Simulation summary

At the ωB97X-D3(BJ) level, gaseous SnCl3(OAc)⁺ (doublet, rearranged, cation of: (acetato)trichlorotin) shows a Hirshfeld charge on the Sn atom of 0.70 e, a least positive Hirshfeld charge on one Cl atom of -0.06 e, a most positive Hirshfeld charge on one Cl atom of -0.03 e, a Hirshfeld spin population on the Sn atom of 0.00, a lowest Hirshfeld spin population on one Cl atom of 0.00 and a highest Hirshfeld spin population on one Cl atom of 0.01.
According to r2SCAN meta-GGA, nitrogen substituting for oxygen in amorphous InGaZnO$_{4}$ (charge -1, as a nitride ion, with N bonded to Ga at 1.93 Å, Ga at 1.98 Å, Zn at 1.99 Å, In at 2.19 Å) (remark: a learned potential made the glass) has a highest harmonic wavenumber of the defect's atoms, with the host held of 641 cm-1 and a Bader charge of that N of -1.56 e.
According to HSE06 hybrid DFT, an O vacancy with added N near the interface of amorphous SiO2 on amorphous InGaZnO4 (model 2) (6.6 Å into the amorphous InGaZnO4 from interface 1) (remark: one site in one model; a nearby site is lower; a lower state of another sort isn't counted; a lower structure may be missing; includes a wider rearrangement of the stack; not checked against measurements) has a binding energy (positive if bound) relative to a free N atom (charge +2 before and after) of 3.92 eV.
At the harmonic transition-state theory on RPBE//rev-vdW-DF2 level, the F-transfer step from adsorbed Al(CH$_{3}$)$_{3}$F to the Ru(0001) surface, Al(CH$_{3}$)$_{3}$F* → Al(CH$_{3}$)$_{3}$* + F* (remark: a bond is so stretched that an adsorbate may be little more than its pieces; a pose with a barely broken bond is lower; only an estimate, as no saddle converged) shows a log10 of the forward rate constant in s⁻¹ (200 °C) of -2.0, a log10 of the forward rate constant in s⁻¹ (300 °C) of 0.8 and a log10 of the forward rate constant in s⁻¹ (400 °C) of 2.8.
At the CCSD(T)//ωB97X-D3(BJ) level, gaseous Sn(SiH3) (name: (silyl)tin) (remark: not checked against measurements) shows a vertical ionization energy of 7.25 eV, an adiabatic ionization energy of 7.14 eV, a vertical electron affinity of 1.49 eV, an adiabatic electron affinity of 1.58 eV and an anion vertical detachment energy of 1.64 eV.
At the r2SCAN+SOC + Boltzmann transport with a constant mean free path level, Ni$_{12}$Ca$_{2}$As$_{7}$ (space group #174) (r2SCAN lattice parameters and atomic positions) (remark: the same calculation in r2SCAN missed its lab check; the mean Hall coefficient's sign depends on the scattering that is assumed; so anisotropic that a polycrystal's value can lie far from the mean) shows an ordinary weak-field Hall coefficient at 295 K (negative if electron-like) (field along a) of 0.105 ×10⁻¹⁰ m³/C, an ordinary weak-field Hall coefficient at 295 K (negative if electron-like) (field along c) of -1.74 ×10⁻¹⁰ m³/C and an ordinary weak-field Hall coefficient at 295 K (negative if electron-like) (averaged over directions) of -0.511 ×10⁻¹⁰ m³/C.
According to optB88-vdW//rev-vdW-DF2, a (001)-oriented surface of Rh$_{2}$Si (space group #62) (outer planes as cut: Rh/Rh/Si/Rh at depths of 0.0/1.0/1.3/2.0 Å, axes: 5.5 × 3.9 × 7.4 Å) (remark: not checked against measurements) has a work function of 4.62 eV.
At the r2SCAN meta-GGA level, migration of the Ag$_\text{W}$–v$_\text{W}$ pair in bcc W (path: the lowest for long-range travel) shows a migration barrier of 1.95 eV.
According to DFT-LDA, zinc blende AlN with Mg on 25% of the cation sites and Ta on 12.5% of the cation sites (stress-free, one quasi-random Al30Mg12Ta6N48 cell) (remark: not checked against measurements) has an energy relative to the wurtzite phase of 88.6 meV per formula unit.
At the HSE06 hybrid DFT level, N replacing As (N$_\text{As}$) in zinc blende AlAs (space group #216) (zero net charge) shows an on-site force constant of N (in any direction) of 11.6 eV/Å².
At the r2SCAN+rVV10//rev-vdW-DF2 level, the reaction AlHBr2* → AlBr2* + H* on Mo(110) (remark: this method puts whole depositions too far uphill) shows a reaction energy (each species adsorbed separately) of -0.06 eV.
At the r2SCAN+rVV10 level, lone Hf atom on a substrate-free pristine 1T-PtS$_{2}$ single layer (in its adsorbed configuration) shows a Bader charge of Hf of 2.04 e, a Hirshfeld moment of Hf of 0.00 μB, a net spin moment of 0 μB, a shortest Hf-S distance of 2.40 Å and a shortest Hf-Pt distance of 2.56 Å.
According to r2SCAN meta-GGA, the complex formed by S replacing O and S replacing O (S$_\text{O}$–S$_\text{O}$) in quartz (SiO$_{2}$) (space group #154) (charge 0, atom: S with 2 Si at 2.07 to 2.09 Å, part of the defect) has a Bader charge of S (ground state) of -1.38 e.
According to r2SCAN on r2SCAN+rVV10 geometries, an N atom (in C6H18N3Sn; bonded to 2 C and Sn; accepting an H bond from N; one of 3 alike) of the adsorbed product of the step N-H* + Sn(NMe2)4 → N-Sn(NMe2)3* + HNMe2 on β-Si$_{3}$N$_{4}$(0001) surface with 6.0 NH$_{2}$ and 6.0 NH groups per nm² (areal coverage of 0.67 per square nanometer) (remark: the product may have lower forms) has a Bader charge of N (ground state) of -1.29 e, a Bader charge of N (with the core hole, counting its charge) of -1.20 e, an adsorbate's gain of Bader electrons with the core hole (which overstates the charge transfer) of 0.17 and a range of the initial-state N 1s shifts over the like atoms (highest less lowest) of 0.32 eV.
According to r2SCAN on r2SCAN+rVV10 geometries, a surface Si atom (bonded to Si and 2 Ti, and to F and Mo of the adsorbate; 0.6 Å above the adsorbate-free surface's top heavy atom) beside intact adsorbed MoF6 on clean C54-TiSi$_{2}$(001) (areal coverage of 0.64 per square nanometer) (remark: the thin slab distorts; the surface is metastable, as it has a lower form; partly dissociated, with a bond stretched by over 18%; at best metastable, as a reacted form is lower; a bond of the surface opens) has a Bader charge of Si (ground state) of 0.42 e and a Bader charge of Si (with the core hole, counting its charge) of -0.15 e.
At the LAK level, IrLaAs (space group #109) (r2SCAN lattice parameters and atomic positions) shows a product ρλ of resistivity and mean free path (constant mean free path, along a) of 19.5 ×10⁻¹⁶ Ω m², a product ρλ of resistivity and mean free path (constant mean free path, along c) of 28.9 ×10⁻¹⁶ Ω m² and a product ρλ of resistivity and mean free path (constant mean free path, from the conductivity's mean over directions) of 21.8 ×10⁻¹⁶ Ω m².
At the RPBE//rev-vdW-DF2 level, CH adsorbed on the Si-terminated CoSi$_{2}$(111) surface precovered with 13.5 Si atoms/nm² (slab area 1.12 × 10⁻¹⁴ cm² per cell) (remark: the same calculation in rev-vdW-DF2 missed its lab check on clean surfaces) shows a formation energy (against CH4(g) and H2(g)) of 1.25 eV and a change in adsorption energy from the clean surface (positive if weaker) of -1.06 eV.
At the rev-vdW-DF2 level, the reaction CHC(O)CF2O* → CHC(CF2)O* + O* on Cu(111) (remark: this method missed its lab check) shows an activation barrier from the adsorbed reactant of 1.55 eV.
According to HSE06 hybrid DFT, Cu3Sn (space group P63/mmc) (remark: not checked against measurements) has a ballistic conductance per area (across the (0001) plane) of 0.716 ×10¹⁵ S/m², a ballistic conductance per area (across the (10-10) plane) of 0.729 ×10¹⁵ S/m², a ballistic conductance per area (across the (11-20) plane) of 0.750 ×10¹⁵ S/m², a ballistic conductance per area (across the (10-11) plane) of 0.764 ×10¹⁵ S/m² and a ballistic conductance per area (mean over all planes) of 0.751 ×10¹⁵ S/m².
At the ωB97X-D3(BJ) level, gaseous Ru(EtCp)Et(CO)2 (name: dicarbonyl(ethyl)(ethylcyclopentadienyl)ruthenium) shows a zero-point energy of 6.156 eV.
At the rev-vdW-DF2 level, SiHI2 adsorbed on Si-terminated NbSi2(10-12) precovered with 6.5 Br per nm² (1.53 nm² cell) (remark: the surface itself rearranges; the layer rearranges into a higher form than its reference, and a lower one may exist) shows a net Bader charge on the adsorbate of -0.11 e, a work function change on adsorption of 0.10 eV and a highest harmonic wavenumber of the adsorbate of 2159 cm-1.
According to DFT (PBEsol), a-TaC (structure obtained by quenching the liquid) (remark: some light atoms bonded to each other; a learned potential made the glass) has a shortest distance from C to the nearest C of 1.33 Å, a shortest distance from C to the nearest Ta of 1.99 Å and a shortest distance from Ta to the nearest Ta of 2.68 Å.
At the HSE06 hybrid DFT level, Cl on As's site in free-standing monolayer arsenene (buckled honeycomb) (remark: the same atoms are lower as another defect; such values missed their lab check) shows a transition level above valence band (0/-1) of 1.82 eV, a transition level below conduction band (0/-1) of 0.45 eV and a transition level relative to the vacuum level (0/-1) of -4.03 eV.
At the PBE0-D3(BJ)//ωB97X-D3(BJ) level, the gas-phase ion-pair dissociation e⁻ + VOF → VO⁺ + F⁻ + e⁻ (remark: not checked against measurements) shows a thermochemical threshold energy at 0 K of 9.71 eV.
According to r2SCAN+rVV10, Zn-doped tetragonal (P42/nmc) Hf$_{0.5}$Zr$_{0.5}$O$_{2}$ with Zn on 3.12% of cation sites and compensating vacancies on 1.56% of O sites (0% biaxial strain relative to the polar phase's (001) plane, lowest-energy orientation for this phase, one Zr$_{16}$Hf$_{15}$ZnO$_{63}$ SQS cell) has an effective coordination number of O of 3.2 and a mean bond length of O of 2.132 Å.
At the transition-state theory on RPBE//r2SCAN+rVV10 level, the etch step *NH + HF(g) → F (on 1 Al) + *NH-H (HF splitting its H-F bond) on AlN(10-10) with each surface Al terminated by one F and each surface N by one H (simulation box with 0.93 nm² in-plane area) (remark: not checked against measurements) shows a log10 of the rate of crossing the barrier in s⁻¹ (from the gas at 1 Torr, per free site, 25 °C) of -27.2, a log10 of the rate of crossing the barrier in s⁻¹ (from the gas at 1 Torr, per free site, 250 °C) of -14.6, a log10 of the rate of crossing the barrier in s⁻¹ (from the gas at 1 Torr, per free site, 600 °C) of -7.8 and a log10 of the rate constant of crossing the barrier in s⁻¹ (from the adsorbed state, 25 °C) of -19.3.
According to ωB97M-V//ωB97X-D3(BJ), the gas-phase reaction e + TiOCl$_{2}$ → TiOCl + Cl⁺ + 2e (remark: not checked against measurements) has a thermochemical threshold energy at 0 K of 17.40 eV.
According to HISS, interstitial N (N$_\text{i}$) in diamond cubic Si (space group #227) (total spin moment of 1 μB in the 0 charge state and 0 μB in the -1 charge state, with a metastable structure in the -1 charge state) has a mass-weighted displacement ΔQ between the charge states (0/-1) of 2.56 amu^½ Å and a largest displacement of an atom between the charge states (0/-1) of 0.30 Å.
According to DD-PBE0 on HSE06 geometries, an O vacancy defect (v$_\text{O}$) in ZrHfO$_{4}$ (space group #7) (polar orthorhombic phase, alternating Hf/Zr (001) layers, charge state -1, S = 1/2, O site coordinated by 2 Hf and 2 Zr (average distance 2.19 Å), approximately C1 symmetry) has a net spin on all the Hf atoms of 0.21 electrons, a net spin on all the O atoms of 0.28 electrons and a net spin on all the Zr atoms of 0.51 electrons.
At the r2SCAN-D4//PBE0-D3(BJ) level, the gas-phase reaction Mo(OtBu)5 → Mo(OtBu)4 + OtBu (remark: not checked against measurements; a ground state's spin is unsure) shows a bond dissociation enthalpy at 298 K of 275.0 kJ/mol.
At the HSE06 hybrid DFT level, a boron–nitrogen divacancy (v$_\text{B}$–v$_\text{N}$) in c-BN (charge +1, spin 1/2, about Cs symmetry, nucleus: N with 4 B at 1.56 to 1.58 Å, 2.44 Å from the atom with the most spin, mean of 2 alike) shows an isotropic ¹⁴N hyperfine coupling a of 7.23 MHz, an axial ¹⁴N hyperfine coupling b (A∥ = a + 2b) of 2.50 MHz, a quadrupole coupling eQVzz/h of ¹⁴N of 0.27 MHz, a field-gradient asymmetry η of 0.11, a net spin on the atom (in its Voronoi cell) of 0.039 electrons and a net s spin on the atom (in its PAW sphere) of 0.003 electrons.
According to r2SCAN+rVV10, a neutral P atom on Ge's site in biaxially strained (−3.0%) clean Ge(001)-(2×1) (slab model with a 1.20 nm² lateral cell) has a mean length of the P atom's bonds to the host (in the sixth atomic layer) of 2.39 Å and a mean length of the P atom's bonds to the host (in the ninth atomic layer) of 2.39 Å.